First-principles data

second transition state (TS2) in the mechanism by which H₃PO₄ cleaves the Ge–O bond of Ge(OH)₃-OGe(OH)₃ (a cluster representing GeO₂) in water, 6 further explicit waters, etchant at 1 mol/L, associative path; at this point: H transfer | B3LYP-D4/C-PCM | Ge(central)–O(leaving) bond length: 1.958 angstrom | modulus of the imaginary frequency ωi: 644 cm-1
third transition state in the aqueous cleavage of the Ge-O bond of GeF3-OSiH3 (a cluster model of SiGe's oxide) by acid hydrolysis with H3O⁺, 3 further explicit waters, etchant at 1 mol/L, associative path; at this point: H transfer | B3LYP-D4/C-PCM | Ge(central)–O(leaving) bond length: 1.899 angstrom | modulus of the imaginary frequency ωi: 319 cm-1